- amorphous InGaZnO_x (In/Ga/Zn molar ratio 2/1/1), O atom (bonded to 3 In; 3.20 Å from the defect) at interstitial H (charge -1; as H on metal; nearest metals In at 1.8 Å, In at 2.3 Å, Zn at 2.4 Å, Zn at 3.0 Å and Zn at 3.1 Å): r²SCAN (remark: not checked against measurements; a learned potential made the glass; usually not the lowest form at this charge; without the cell's charged background, about 0.2 eV higher per unit of positive charge; with the core hole its sign may differ) O 1s binding energy shift in the initial-state approximation, relative to the O mean in the pristine film -0.45 eV, change in the atom's initial-state O 1s binding energy on introducing the defect 0.01 eV
- amorphous InGaZnO₄ (a-InGaZnO₄), Ga atom (bonded to 4 O at 1.80 to 1.88 Å) (the 2nd highest in coupling of 3 such), defect-free, quenched sample 3: HSE06 on r2SCAN geometries (remark: such values missed their lab check; a learned potential made the glass) C_Q(⁷¹Ga) 17.3 MHz
- CH on Si-terminated tetragonal MoSi₂(112) at an initial Si adatom coverage of 16.9 × 10¹⁴ cm⁻², 1.24 nm² cell: rev-vdW-DF2 (remark: the surface itself rearranges; the layer rearranges into a lower form than its reference; the layer has a lower arrangement that the search missed) adsorbate net charge from Bader charge analysis -1.89 e, change in work function due to adsorption -0.04 eV, wavenumber of the stiffest harmonic adsorbate mode 2980 cm⁻¹
- gas-phase reaction P(OMe)3 + H2O → P(OH)(OMe)2 + MeOH: CCSD(T)//PBE0-D3(BJ) (remark: not checked against measurements; the barrier from the reactants' complex may be much higher) enthalpy of activation, ΔH‡, at T = 298 K for a single step, with separated reactants as the zero of enthalpy 161.6 kJ/mol
- fluorine-on-oxygen substitutional defect in amorphous indium-gallium-zinc oxide (In:Ga:Zn molar ratio of 1:2:1), at an O site originally bonded to Ga at 1.95 Å, Ga at 1.98 Å, Zn at 2.03 Å, In at 2.16 Å, Fermi level at the conduction band minimum, against ½F2 and ½O2: DD-PBE0 (remark: a learned potential made the glass; not checked against measurements; one site in one model; the ion has left its site, so it's more like an interstitial near a neutral vacancy) E_form, charge state -1 0.25 eV
- ligand exchange between Al(CH₃)₂Cl and SiH₃N(CH₃)₂ to give Al(N(CH₃)₂)(CH₃)Cl and SiH₃CH₃ in the gas phase: PW6B95-D3(BJ)//ωB97X-D3(BJ) (remark: not checked against measurements) molar reaction enthalpy ΔrH at T = 298 K -43.8 kJ/mol
- cuprite (dicopper oxide), Znᵢ migration, path: the lowest for long-range travel, charge 0: r²SCAN (remark: a rival form or path lies close; not checked against measurements) lowest principal value of the elastic dipole difference, saddle point minus orientation-averaged ground state (positive = expansive) 0.0 eV, second-largest eigenvalue of the migration dipole tensor P_sad − ⟨Pgs⟩, ground state averaged over its orientations, positive sign for dilation 3.2 eV, ΔP_max, largest principal elastic dipole of the transition state after subtracting the orientation-averaged ground-state dipole (positive for dilatation of the crystal) 7.1 eV
- amorphous Al₂O₃ surface with an OH density of 7.2 nm⁻², reaction Si(nBu)(OH)3 → C4H11O3Si* + H* (by O-H scission; Si(nBu)(OH)3 = butyltrihydroxysilane), 1.11 nm² cell: r2SCAN+rVV10 (remark: not checked against measurements; one patch of a glass that a learned potential made; the slab has a lower form) reaction energy from the separated reactants to the adsorbed products -1.57 eV
- bare Ru(0001), reaction Hf(NMe2)4 → C8H23HfN4* + H* (by C-H scission; Hf(NMe2)4 = tetrakis(dimethylamido)hafnium) at a full inhibitor layer of benzenethiol (bound by PhSH → C6H5* + S* + ½ H2; 1.9 per nm²), 1.57 nm² cell: rev-vdW-DF2//r2SCAN+rVV10 (remark: not checked against measurements; the inhibitors move aside, over an unknown barrier) energy of the transition state with respect to the separated reactants 0.58 eV, transition-state energy relative to the adsorbed state 1.33 eV, shift of the transition-state energy by the inhibitor, inhibited less uninhibited surface, each at its best site 3.42 eV, reaction energy from the separated reactants to the adsorbed products -0.21 eV
- gas-phase ion-pair formation e⁻ + MgCl(OtBu) → Mg(OtBu)⁺ (rearranged) + Cl⁻ + e⁻: B2GP-PLYP-D3(BJ)//ωB97X-D3(BJ) (remark: not checked against measurements) thermochemical onset at 0 K 8.34 eV
- aqueous conversion of [Ni(HO2)3(H2O)3]⁻ (octahedral, triplet, ligand bound by 3 O, protonated at O ×3) to [Ni(HO2)2(H2O2)(OH)(H2O)2]⁻ (octahedral, triplet, ligand bound by 2 O and 1 OH, protonated at O ×3 and coordinated O), balanced by liquid water; ligand, in any protonation state: peroxide: ωB97M-V/SMD//B3LYP-D4 with 12 explicit outer waters and a learned potential's vibrations (remark: not checked against measurements; unsure by about 10 kJ/mol) standard Gibbs energy change (ΔG°, 25 °C) 17.0 kJ/mol
- methylated a-SiO₂ slab modeling SiOCH, bearing 2.8 Si-CH₃ groups and 1.4 OH groups per nm², reaction O-H* + APTES → O-Si(OEt)2(C3H8N)* + EtOH (APTES = (3-aminopropyl)triethoxysilane), 1.45 nm² cell: HSE06-D3(BJ)//r2SCAN+rVV10 (remark: r2SCAN+rVV10 missed its lab check on barriers; one patch of a glass that a learned potential made; the slab may have a lower form) transition-state energy relative to the adsorbed state 1.33 eV, energy of the transition state with respect to the separated reactants -0.23 eV